Calculated properties

compound & system & functional & remark & result \\
\hline
α-cristobalite SiO2(101) with 4.9 single silanols per nm² & band of the umbrella of CH3 bonded to N (4 modes per cell) at the reacting site after the step O-H* + SiMe2(NMe2)2 → O-SiMe(NMe2)2* + CH4, 1.6 nm² cell & GGA-PBEsol & such values missed their lab check in r2SCAN+rVV10; the product may have lower forms & harmonic wavenumber (intensity-weighted mean) 1388 cm-1 \\
Si(100)-p(2×2) (clean, buckled dimers) & band of the Mo-O stretch of O bonded to Mo (one mode per cell) at the reacting site after the step MoO2Cl2 → MoO2Cl* + Cl*, 1.2 nm² cell & r2SCAN+rVV10 & the product may have lower forms & harmonic wavenumber 1026 cm-1 \\